Computed values

CaSc2In3 (P4/mmm) was studied in HSE06, where its N(E) within ~0.2 eV of E_F equals 0.467 states/eV per atom.
La2CdCuSi2 (P-6m2) was studied in PBEsol, where its frequency of the lowest Γ-point optical mode (negative values denote imaginary frequencies) equals 44.15 cm⁻¹.
Within PET-OMAD-S (machine-learned potential), V₈Pd (I4/mmm) is found to have a mean atomic volume of 13.1 Å³/atom.
hexagonal MoP was studied in OFR2, where its resistivity–mean free path product in the basal plane equals 13.04 10⁻¹⁶ Ω m² and its ρ_0 × λ (∥ c) equals 9.054 10⁻¹⁶ Ω m².
Within HSEsol, AgInSn2 (P4/mmm) is found to have a N(E) within ~0.2 eV of E_F of 0.312 states/eV per atom and a mean Fermi speed of 10.66 10⁵ m/s.
Within SG4, Sc₄Bi₂AsTe (Cmmm) is found to have a mean atomic volume of 24.1 Å³/atom.
Within HSE06, V2Ni3Pd (Pmm2) is found to have a mean atomic volume of 11.8 Å³/atom.
Within MS-PBEl, Ir₃Pd₃Ge₂Si (P6̄) (remark: doubtful: it includes the strain energy of another functional's geometry) is found to have a heat of formation of -0.35 eV/atom.
Within HSE06, Au₂In₃Sb (P4̄m2) is found to have a calculated energy gap of 0.00 eV.
Within HSE06, CrGa₂Se₄ (P3̄m1) (in the unit cell of CrGa₂S₄) is found to have a largest local magnetic moment (spin contribution) of 3.617 μ_B.
ScZr₂Al (P4/mmm) was studied in PET-OMAD-S (machine-learned potential), where its K_0 equals 82 GPa.
Sc₄Sb₃Se (Cmmm) was studied in HISS, where its K_0 equals 77 GPa.
Within CAM-B3LYP, Ge₂As₂Te₅ (P3̄m1) (uniaxially strained by -2.25% along [112̄0], zero transverse strain) (remark: doubtful) is found to have a calculated energy gap of 2.21 eV.
TiWGe₂Si₂ (F222) was studied in r2SCAN, where its heat of formation equals -0.22 eV/atom.
SrAlGa₄ (P6/mmm) was studied in HSE06 (remark: without LO-TO splitting), where its ω_max(Γ) equals 195 cm⁻¹.
Within PBEsol, WGe₂ (I4/mmm) (uniaxially strained by -0.75% along [100]) is found to have a frequency of the lowest Γ-point optical mode (negative values denote imaginary frequencies) of 173.1 cm⁻¹.
Hf₂N (R3̄m) was studied in PBEsol, where its K_0 equals 182 GPa.
Within HSE06, Li₅HF₄ (R3̄m) (ε_biax = +3% in the (0001) plane, all other strains zero) is found to have a calculated direct band gap of 6.908 eV.
Within LDA, Ag₃VO₄ (Imm2) is found to have a N(E) within ~0.2 eV of E_F of 0.353 states/eV per atom.
Experimentally, unstrained TiAl (phase not stated) has a band gap of 0 eV (metallic, no gap). TiAl (P4/mmm) (in the unit cell of MnAl) was studied in r2SCAN, where its calculated energy gap equals 0.00 eV.
Within LDA, LiYCu₄ (F4̄3m) (remark: without LO-TO splitting) is found to have an ω_max(Γ) of 357 cm⁻¹.
ordered Mg₀.₂₅Cd₁.₇₅C (P4̄3m) was studied in PBEsol (remark: doubtful: the cell and its end members may not have kept one structure), where its ΔE_mix vs. Fm3̄m Mg₂C and Fm3̄m Cd₂C equals -8.688 meV atom⁻¹.
Within r2SCAN, KYLuF7 (Amm2) is found to have a m_e* of 0.59 m_0.
HfSn₃O₈ (Pm) was studied in LDA, where its calculated energy gap equals 2.15 eV.
Within PET-MAD-S 1.6 (machine-learned potential), Ta₂MoGa (P4/mmm) is found to have an isotropic shear modulus μ (Hill approximation) of 64.89 GPa, a Young's modulus E in the Hill approximation of 172.2 GPa, a stiffness matrix element C11 of 226.4 GPa, a stiffness matrix element C12 of 125.5 GPa, a stiffness matrix element C13 of 126.8 GPa and a stiffness matrix element C33 of 291.9 GPa.
As measured, Zn2TiO4 (Fd-3m) has a refractive index of 2.17 (at 589 nm). Zn₂TiO₄ (Fd3̄m) was studied in HSE06+BSE, where its binding energy of the lowest zero-momentum exciton equals 0.869 eV, its excitation energy of the lowest-lying bright excitonic state equals 4.592 eV and its index of refraction n at a wavelength of 589 nm accounting for electron-hole attraction equals 2.128.
Within HSE06, MgAgGaSe₃ (Cm) is found to have a calculated energy gap of 1.25 eV.
BiGaSb₂S₆ (R3m) (in the unit cell of BiInSb₂S₆) was studied in M08-HX, where its calculated energy gap equals 3.16 eV.
Cd₃PI₃ (Pm) was studied in PET-MAD-S 1.6+D3(BJ) (machine-learned potential), where its heat of formation equals -0.67 eV/atom.
Within PBEsol, LiAlSn₂O₆ (R3) is found to have a stiffness matrix element C44 of 86.45 GPa, a largest normal-mode wavenumber at the simulation cell's Brillouin-zone center of 689.7 cm⁻¹, a Voigt-Reuss-Hill Poisson ratio ν_VRH of 0.238, a speed of sound (longitudinal, polycrystalline) of 6.740 km/s, a S-wave velocity of the polycrystalline material of 3.953 km/s and a Debye temperature from elastic constants of 593.7 K.
CsAlS2 (Ama2) was studied in PBEsol, where its heat of formation equals -1.34 eV/atom.
Within SG4, BaSr3Cl4I4 (I4mm) (on the lattice of BaSr3Cl4Br4) is found to have a mean high-frequency relative permittivity of 3.863, a mean long-wavelength refractive index of 1.966 and a birefringence (n_e − n_o) of -0.077.